Calculated properties

Calculations on Ni3Sn (space group P63/mmc) with DFT-LDA (remark: doubtful: it includes the strain energy of another functional's geometry) yield a heat of formation of -0.2 eV per atom. In experiments on it, the formation enthalpy is -93.8 kJ/mol (LT, 298 K).

With HSE06 hybrid DFT, we obtain for MgLaZnIn2 intermetallic (space group I-4m2) a DOS near EF (about ±0.2 eV) of 0.228 states/eV per atom.

Calculations on HfTi3Ta4Ge4 (space group I4mm) with r2SCAN meta-GGA yield a DOS near EF (about ±0.4 eV) of 0.519 states/eV per atom, a highest Γ-point phonon frequency of the simulation cell of 264.2 cm⁻¹ and a mixing energy relative to HfTaGe and TiTaGe in the P4/nmm structure of 8.715 meV per atom.

With PET-OMat-S (machine-learned potential), we obtain for MgCd3Te4 (space group Pmm2) (+3.6% shear strain between [001] and [010]) (remark: without LO-TO splitting) a highest Γ-point phonon frequency of 243 cm⁻¹.

Calculations on ordered Zn0.5Cd0.5Se0.25S0.5Te0.25 (space group Cm) with Stillinger-Weber (force field) yield a VRH shear modulus G of 33.88 GPa, a Young's modulus (Voigt–Reuss–Hill average) of 87.07 GPa, a highest Γ-point phonon frequency of the simulation cell of 414.8 cm⁻¹, a mixing energy relative to Zn4SeS2Te and Cd4SeS2Te in the Cm structure of -4.508 meV per atom, a ν (Hill average) of 0.285 and a vL (polycrystal) of 4.668 km/s.

With DFT (PBEsol), we obtain for InGa2SbAs2 (space group Cm) a VRH shear modulus G of 32.47 GPa, a Young's modulus (Voigt–Reuss–Hill average) of 82.04 GPa, a ν (Hill average) of 0.263, an empirical-model Hv of 4.903 GPa, a vL (polycrystal) of 4.279 km/s and a polycrystalline shear wave velocity of 2.425 km/s.

Calculations on hawleyite (CdS) (under biaxial strain of +1% in the (110) plane) with DFT (PBEsol) (remark: doubtful: two programs disagree under PBEsol) yield a mean phonon thermal conductivity κph at a temperature of 300 K of 16.02 W/m-K and a lattice thermal conductivity (κxx + κyy + κzz)/3 at room temperature with one isotope per element of 16.90 W/m-K. Experimentally, unstrained CdS (P63mc) has a thermal conductivity of 20 W/(m K) (300 K, approximate).

Calculations on HfTi3Ge2 (space group I4mm) with PET-OMAD-S (machine-learned potential) yield a lowest q = 0 optical phonon frequency ν_opt (minus sign if imaginary) of 107.6 cm⁻¹.

Calculations on the nickel sulfide NiS2 (space group Pnnm) (lattice parameters set to NiSe2 values) with r²SCAN+rVV10 yield a DOS near EF (about ±0.2 eV) of 0.883 states/eV per atom.

Calculations on the francium niobium nitride FrNbN2 (space group Fd-3m) with rMS-RPBEl yield a calculated smallest direct gap of 1.776 eV.

Calculations on LiC2N2Br (space group C2/m) with HSE06 hybrid DFT yield a heat of formation of 0.2 eV per atom.

Calculations on the sodium indium sulfide NaInS (space group Cmcm) with HSE06 hybrid DFT yield a heat of formation of -0.8 eV per atom.